{"compound": "monoclinic HfO2", "space_group": "P21/c", "system": "Mg on Hf's site next to a vacancy of O, on the O site with 3 Hf neighbours at a mean 2.08 Å, net spin 0 μB at charge 0 and 1 μB at charge -1, in a metastable form at charge 0", "method": "DD-r2SCAN", "remark": "such barriers missed their lab check, and real ones can be far lower", "ΔE_b for electron capture, q = 0 (classical, from potential energy curves along the configuration coordinate) [eV]": 0.07, "Marcus activation energy for electron capture by the defect in charge state 0 [eV]": 0.06}
{"compound": "3C-SiC", "space_group": "F-43m", "system": "Co on Si's site, net spin 0 μB at charge +1 and 1 μB at charge 0", "method": "r2SCAN", "remark": "from an extrapolated curve; such barriers missed their lab check, and real ones can be far lower", "ΔE_b for electron capture, q = +1 (classical, from potential energy curves along the configuration coordinate) [eV]": 0.20}